Simulation summary

| Compound | Space group | Case | Theory | Remark | Result | experiment |
|---|---|---|---|---|---|---|
| Ta2Mo2CN | I-4m2 | - | DFT (PBEsol) | - | bulk modulus 283 GPa | - |
| cassiterite (tin dioxide) | - | (100) surface, 11.9 Å thick film | DFT (PBEsol) | - | γ_surf 1.28 J m⁻² | - |
| triclinic copper metavanadate | - | (100) surface, 13.3 Å thick film | DFT-LDA | doubtful | maximum site-projected spin moment 0.228 Bohr magnetons | - |
| phosphorus | - | Zn substitutional in a sheet, 1 out of 32 | r2SCAN meta-GGA | - | lattice parameter a 3.290 Å; thickness between the outermost atoms 1.664 Å; avg. dopant–NN distance (3 neighbors) 2.261 Å; relative variation of the area per atom 1.385 % | - |
| Sc2AlN3 | Immm | - | PET-OMat-S (machine-learned potential) | - | average volume per atom 10.6 Å³ per atom | - |
| TaNbC | P2/m | - | WC | - | D(E) averaged from about 0.4 eV below to about 0.4 eV above EF 0.394 states/eV per atom | - |
| Na2LiN3O6 | Imm2 | - | PBE+D4 | - | calculated E_gap 2.19 eV | - |
| Cu3Al4 | C2/m | (100) surface, 4.3 Å thick film | DFT (PBE) | - | γ_surf 1.02 J m⁻² | - |
| GaAl3O6 | R3 | neutral Ga vacancy, 40-atom cell | DFT (PBE) | - | net magnetic moment of the simulation cell (spin only) 3 Bohr magnetons; maximum site-projected spin moment 0.411 Bohr magnetons | - |
| LuScFe4O8 | C2/m | - | DFT (PBEsol) | not the ground state | D(E) averaged from about 0.4 eV below to about 0.4 eV above EF 0.505 states/eV per atom; spin polarisation of the electronic states near the Fermi level -56.15 %; maximum site-projected spin moment 3.503 Bohr magnetons | - |
| Ti4CN | I-4m2 | (100) surface, 6.2 Å film | MACE-MPA-0 (machine-learned potential) | - | γ_surf 2.04 J m⁻² | - |
| NaLiNb2O6 | R3 | Mg-on-Li substitution, 1 out of 4 | DFT (PBE) | doubtful: it includes the strain energy of another functional's geometry | ΔE_sub -0.11 eV | - |
| ordered Hf0.5Zr0.5Si | - | (100) film, approximately 11 Å thick, indexed in the unit cell of the ordered structure | DFT (PBEsol) | - | work function 3.67 eV | - |
| AlVC2 | P63mc | neutral vanadium vacancy, 32-atom supercell | revPBE | - | calculated energy gap between occupied and unoccupied states 0.000 eV | - |
| beta-tin | - | (110) surface, 4.2 Å thick film | DFT (PBEsol) | doubtful | D(E) averaged from about 0.2 eV below to about 0.2 eV above EF 0.556 states/eV per atom | - |
| GaAlNAs | P3m1 | (11-20) surface, 7.1 Å thick film | DFT (PBEsol) | - | electron affinity (EA) 4.49 eV | - |
| Hg3S2Te | P3m1 | - | PET-MAD-S 1.6 (machine-learned potential) | - | E_f -0.18 eV per atom | - |
| orthorhombic PtSi | Pnma | (001) surface, 12.0 Å film | DFT (PBEsol) | - | work function 4.68 eV | PtSi (Pnma): work function = 5.4 eV (300 K) |
| platinum(II) sulfide | P42/mmc | (101) surface, 6.0 Å thick film | DFT (PBEsol) | - | work function 5.53 eV | - |
| AuCuSn2 | P-6m2 | (11-20) surface, 8.5 Å film | DFT (PBEsol) | - | D(E) averaged from about 0.2 eV below to about 0.2 eV above EF 0.376 states/eV per atom | - |
| InVP2I2 | P-6m2 | Cl-on-I substitution, 1 out of 8 | DFT-LDA | - | D(E) averaged from about 0.4 eV below to about 0.4 eV above EF 0.492 states/eV per atom | - |
| LuLa | - | (11-20) film, ~11 Å thick, outermost La replaced by Sc | optB88-vdW | - | calculated E_gap 0.00 eV | - |
| GeSnSi2O8 | P2/m | - | DFT (PBEsol) | - | E_f -2.17 eV per atom | - |
| LiIr3 | Imm2 | - | DFT-LDA | doubtful: it includes the strain energy of another functional's geometry | E_f -0.17 eV per atom | - |
| 1T-HfS2 | P-3m1 | under -3% of biaxial strain in the (0001) plane | PBE+D3(BJ) | - | lattice parameter a 3.497 Å; lattice constant c 5.808 Å | unstrained HfS2 (hexagonal, P-3m1): a = 3.63, c = 5.86 Å |
| Sn2SiGeO8 | I-4 | - | HSE06@PBE | - | calculated E_gap 2.98 eV | - |
| Al2Cu | P-3m1 | - | optB88-vdW | - | D(E) averaged from about 0.4 eV below to about 0.4 eV above EF 0.259 states/eV per atom | - |
| silver | - | neutral Ag self-interstitial, supercell size: 27 atoms, reference: pure elements | EAM (force field) | - | energy of formation 4.78 eV | - |
| Hf2CN | R-3m | neutral N vacancy, 32-atom cell, from the pure elements | r2SCAN meta-GGA | doubtful: it includes the strain energy of another functional's geometry | energy of formation 3.79 eV | - |
| NbMoS2Se2 | P-6m2 | Cr-on-Mo substitution, 1 out of 4 | r²SCAN+rVV10 | doubtful: the cells may differ in a second way, such as a distortion that only some of them made, so their differences needn't come from the stated change | D(E) averaged from about 0.4 eV below to about 0.4 eV above EF 0.456 states/eV per atom | - |
| wurtzite ZnS | P63mc | (11-20) surface, 5.8 Å film | HSE06@PBE | - | electron affinity (EA) 3.24 eV | ZnS (cubic, F-43m): electron affinity = 3.9 eV (298 K) |
| Pb3SeTe2 | P-3m1 | (10-10) surface, 11.8 Å thick film | HSE06@PBE | - | IP 4.91 eV | - |